Simulation summary

With r²SCAN, we obtain for FeCo4 in I4/m a density of 8.70 g/cm³, an energy above competing phases of 7 meV/atom, a cohesive energy of 4.80 eV/atom and a states at Fermi level of 0.73 per eV per atom.